First-principles data

Crystal & Space group & System & Functional & Remark & Result \\
\hline
LaScGa2 & P4/mmm & neutral La-on-Ga antisite, 32-atom cell & r²SCAN & - & mean outward shift of the defect site's first shell of neighbours 0.026 Å; largest shift of a host atom 0.178 Å \\
BiCo2O6 & P-31m & (11-20) surface plane, 4.9 Å thick film & GGA-PBEsol & - & work function 6.31 eV \\
BiCuO3 & Pnma & - & GGA-PBEsol & - & lattice constant a 6.597 Å; lattice constant b 7.002 Å; lattice constant c 5.290 Å; density 8.713 g/cm³; mean distance to the nearest neighbour 1.948 Å; shortest distance between two atoms 1.842 Å \\
Bi2Au3KRb2 & R-3m & tin substitutional on bismuth (Sn_Bi), 1 out of 8 & HSE06 & - & calculated widest gap near the Fermi level 0.605 eV; calculated gap between filled and empty levels 0.000 eV \\
Co5Ru2 & R-3m & (10-11) surface plane, 11.0 Å thick film & r²SCAN & - & density of states within about 0.2 eV of the Fermi level 0.933 states/eV per atom; spin polarisation near the Fermi level -38.61 %; largest spin moment on one atom 2.124 μB \\
Ir4LaCaAsP3 & Imm2 & - & GGA-PBEsol & doubtful: the cell and its end members may not have kept one structure & energy of mixing from CaLaIr4P4 and CaLaIr4As4 in the P4/mmm structure -6.497 meV/atom \\
Fe7Mn & I4/mmm & - & MEAM (force field) & - & elastic constant C44 115.7 GPa; Poisson's ratio (Hill average) 0.283; longitudinal speed of sound in a polycrystal 5.927 km/s; transverse speed of sound in a polycrystal 3.259 km/s; elastic Debye temperature 475.4 K \\
Y8NSe3S3 & R-3m & neutral Y vacancy (5-fold site), 30-atom cell & r²SCAN+SOC & - & density of states within about 0.4 eV of the Fermi level 0.391 states/eV per atom \\
SrSbO2Cl & P2_1/m & (010) surface plane, 4.2 Å thick film & SCAN+rVV10 & doubtful: it includes the strain energy of another functional's geometry & surface energy 0.49 J/m² \\
Sr2Ta2O7 & C2/m & (110) surface, 5.6 Å film & r²SCAN+D3(BJ) & - & electron affinity 2.30 eV \\
Ru2GeSi & Fm-3m & neutral vacant silicon site (Va_Si), 32-atom cell, μ_i = μ_i(pure element) & GGA-PBEsol & - & formation energy 1.77 eV \\
AlRuTi6C4 & P-6m2 & silicon substitutional on aluminum (Si_Al), 1 out of 4 & HSE06 & - & substitution energy -0.33 eV \\
In3Pd2PtY3 & P-62m & - & r²SCAN & - & formation energy -0.97 eV per atom \\
AsP & P2_1/m & - & r²SCAN+D3(BJ) & - & volume 22.9 Å³ per atom \\
Al2Sc3YN6 & P2/m & neutral yttrium-on-scandium antisite (Y_Sc) (site 2 of 2), 24-atom cell, μ_i = μ_i(pure element) & BLYP & doubtful: it includes the strain energy of another functional's geometry & formation energy 1.02 eV \\
MoNa4N2O2 & P-1 & chlorine substitutional on oxygen (Cl_O) (4-fold site), 1 out of 8 & LDA & doubtful: it includes the strain energy of another functional's geometry & substitution energy 2.86 eV \\
ScPd3Au3 & R-3 & (10-11) surface, 11.8 Å film & v2-sregTM & - & density of states within about 0.2 eV of the Fermi level 0.442 states/eV per atom \\
KCs3S2 & P-4m2 & barium substitutional on cesium (Ba_Cs) (site 2 of 3), 1 out of 12 & MS0 & - & calculated widest gap near the Fermi level 2.266 eV; calculated gap between filled and empty levels 0.000 eV \\
Fe2Ge3 & P-4c2 & silicon substitutional on germanium (Si_Ge) (5-fold site), 1 out of 24 & GGA-PBEsol & - & substitution energy -0.46 eV \\
Hg7Se2Te5 & P1 & antimony substitutional on mercury (Sb_Hg) (site 5 of 7), 1 out of 14 & HSE06 & doubtful: it includes the strain energy of another functional's geometry & substitution energy 1.56 eV \\
PtNiSb4 & P2/m & neutral Pt-on-Sb antisite (next to 2 Ni, 1 Pt and 1 Sb), 24-atom cell & r²SCAN & - & mean outward shift of the defect site's first shell of neighbours -0.053 Å; largest shift of a host atom 0.327 Å \\
Al6Fe4Cr & Immm & - & MACE-MPA-0 (machine-learned potential) & - & shear modulus (Hill average) 51.87 GPa; Young's modulus (Hill average) 134.3 GPa; highest zone-centre vibration of the computed cell 354.6 cm⁻¹; energy of mixing from Fe5Al6 and Cr5Al6 in the Immm structure 24.54 meV/atom; Poisson's ratio (Hill average) 0.295; longitudinal speed of sound in a polycrystal 5.963 km/s \\
orthorhombic copper germanium selenide & - & nitrogen substitutional on selenium (N_Se) (next to 2 Cu and 2 Ge), 1 out of 15 & r²SCAN+rVV10 & - & density of states within about 0.4 eV of the Fermi level 0.253 states/eV per atom \\
Pt4SrB & P6/mmm & palladium substitutional on platinum (Pd_Pt) (6-fold site), 1 out of 24 & r²SCAN & - & lattice constant a 5.545 Å; lattice constant c 7.538 Å; mean distance from the doped site to its 6 nearest neighbours 2.807 Å; change in volume per atom 0.044 % \\